Calculated properties

At the r2SCAN+rVV10 level, Ni substituting for Rh in ScRhTe (F-43m) (1 in 8) shows a ΔE_sub of 1.64 eV.